DFT results

the gas-phase ion-pair formation e⁻ + Mo(CO)5(NMe3) → Mo(CO)4(NMe3)⁻ + CO⁺ + e⁻ was studied in B2GP-PLYP-D3(BJ)//ωB97X-D3(BJ) (remark: not checked against measurements), where its thermochemical threshold at 0 K equals 14.50 eV.
Within RPBE//rev-vdW-DF2, AlCp adsorbed on Al/Cu-terminated θ-CuAl2(101) (remark: the same calculation in rev-vdW-DF2 missed its lab check) is found to have a formation energy (against AlCp(g)) of -1.12 eV and an energy of formation from Al(s), CH4(g) and H2(g) of 6.10 eV.
Within GGA-PBEsol, the band of the Si-O stretch of OH bonded to Si (mixed with the bend of OH bonded to Si; motion of the slab's own bonds; the lower in wavenumber of 2 such; one mode per cell) at the reacting site before the step Zr-O-H* + Hf(NMe2)4 → Zr-O-Hf(NMe2)3* + HNMe2 (earlier: ZrCl4 binds at O-H and loses Cl as HCl, then H2O replaces the grafted group's Cl with OH, releasing HCl (three times)) on α-cristobalite SiO2(101) with a single-silanol density of 4.9 nm⁻² (1.6 nm² supercell) (remark: not checked against measurements) is found to have an out-of-plane IR intensity per cell of 20 km/mol.
Within PBE0-D3(BJ) on r²SCAN+rVV10 geometries, the reaction In-O + NH3 → In-NH2 + H-O of one molecule with one In-O bond in amorphous InGaZnO4 (at one 2.12 Å bond picked for a low transition state, with the attacked In bonded to 6 O, and the leaving O to 1 Zn and 2 In at angles of 116° and 138° to the bond) (remark: barely checked against measurements; a learned potential made the glass; other bonds change too; probably about 0.2 eV too low, to judge by coupled cluster on molecules; the search is unsure in glasses with a metal; includes the molecule's move from another atom, where it may react more easily) is found to have an energy barrier relative to the most stable pre-reaction complex at the bond of 0.34 eV.